{"compound": "Pb7SnS6Se2", "space_group": "P2/m", "system": "P_S (next to 4 Pb and 2 Sn), sublattice concentration 1/12", "method": "r2SCAN meta-GGA", "calculated widest DOS gap near the Fermi level EF [eV]": 0.260, "calculated E_LUMO − E_HOMO [eV]": 0.000}
{"compound": "4Hb-tantalum(IV) sulfide", "system": "Gd_Ta (site 2 of 2), x_Gd = 25%", "method": "rVV10", "unit cell dimension a [Å]": 3.476, "c lattice constant [Å]": 23.91, "average of the 6 shortest interatomic distances from the doping site [Å]": 2.703, "ΔV_atom/V_atom [%]": 5.376}
{"compound": "Zr4Ag", "space_group": "I4/m", "system": "(110) surface, 15.1 Å film", "method": "DFT (PBEsol)", "density of electronic states g(E) within roughly 0.2 eV on either side of the Fermi level [states/eV per atom]": 1.294}
{"compound": "SrLa2Ag", "space_group": "P4mm", "method": "DFT (PBEsol)", "density of electronic states g(E) within roughly 0.4 eV on either side of the Fermi level [states/eV per atom]": 1.169}
{"compound": "Heusler Rh2NiSn", "system": "(110) face, 4.3 Å thick film", "method": "DFT (PBEsol)", "mean nearest-neighbour distance [Å]": 2.553, "separation of the film's two opposite outermost atomic planes [Å]": 2.709, "closest atom–atom distance [Å]": 2.509}
{"compound": "SrPdSb", "space_group": "I41md", "system": "(100) face, 11.2 Å thick film", "method": "HSE06 hybrid DFT", "work function φ [eV]": 3.48}
{"compound": "KSnFBr2", "space_group": "P21/m", "system": "freestanding sheet, 2L", "method": "rVV10", "ionization potential [eV]": 6.02}
{"compound": "Ti3Sn2N5", "space_group": "C2/m", "system": "(100) face, 15.0 Å thick film", "method": "DFT (PBEsol)", "work function φ [eV]": 3.85}